Within the study of adsorption in HSE06 (starting from r2SCAN's structures), Cu2ZnHfS4 (001) (I-42m) is found to have a hydrogen adsorption energy calculated with the HSE06 hybrid functional of 1.35 eV.
The (011) surface of IrGe (Pnma) was studied in the study of adsorption in HSE06 (starting from r2SCAN's structures), where its hydrogen adsorption energy calculated with the HSE06 hybrid functional equals -0.62 eV, its adsorption energy E_ads of CO calculated with the HSE06 hybrid functional equals -1.58 eV and its HSE06 adsorption energy difference E_ads(H) − E_ads(CO) equals 0.96 eV.
The (010) surface of TiTa2Ru8Al7 (Cmmm) was studied in the study of adsorption in HSE06 (starting from r2SCAN's structures), where its hydrogen adsorption energy calculated with the HSE06 hybrid functional equals -0.18 eV, its adsorption energy E_ads of CO calculated with the HSE06 hybrid functional equals -0.53 eV and its HSE06 adsorption energy difference E_ads(H) − E_ads(CO) equals 0.35 eV.
Within the study of adsorption in HSE06 (starting from r2SCAN's structures), Co3AlSi5 (11-2) (C2/c) is found to have a hydrogen adsorption energy calculated with the HSE06 hybrid functional of -0.79 eV.
Ti3C2N (01-12) (P-3m1) was studied in the study of adsorption in HSE06 (starting from r2SCAN's structures), where its hydrogen adsorption energy calculated with the HSE06 hybrid functional equals -0.19 eV.
NiAs-type IrSb (10-10) was studied in the study of adsorption in HSE06 (starting from r2SCAN's structures), where its hydrogen adsorption energy calculated with the HSE06 hybrid functional equals -0.53 eV, its adsorption energy E_ads of CO calculated with the HSE06 hybrid functional equals -1.39 eV and its HSE06 adsorption energy difference E_ads(H) − E_ads(CO) equals 0.86 eV.
D022 WNi3 (112) was studied in the study of adsorption in HSE06 (starting from r2SCAN's structures), where its hydrogen adsorption energy calculated with the HSE06 hybrid functional equals -0.99 eV, its chlorine adsorption energy calculated with the HSE06 hybrid functional equals -1.93 eV and its hydrogen adsorption energy minus chlorine adsorption energy with the HSE06 hybrid functional equals 0.94 eV.
Within the study of adsorption in HSE06 (starting from r2SCAN's structures), the (410) surface of HfGe (P21/m) is found to have a hydrogen adsorption energy calculated with the HSE06 hybrid functional of -0.28 eV, a nitrogen adsorption energy calculated with the HSE06 hybrid functional of -0.73 eV and a hydrogen adsorption energy minus nitrogen adsorption energy with the HSE06 hybrid functional of 0.45 eV.